First-principles data

| Formula | System | Functional | Restoring force on N at 4.33 fs [eV/Å] | Restoring force on N at 9.3 fs [eV/Å] | Restoring force on N at 14.44 fs [eV/Å] | Restoring force on N at 22.12 fs [eV/Å] | Restoring force on N at 33.04 fs [eV/Å] | Restoring force on N at 48.13 fs [eV/Å] |
|---|---|---|---|---|---|---|---|---|
| rearranged form of bare β-Si3N4(0001) | recoil ejection of N from the surface, kick along the outward normal to the N atom, which has 3 N-Si bonds to the surface and lies 0.46 Å below the highest atom, 1.50 nm² cell at 0 K, one trajectory after a recoil of 11.79 eV | r2SCAN molecular dynamics | 5.56 | 6.90 | 5.01 | 2.74 | 1.69 | 0.73 |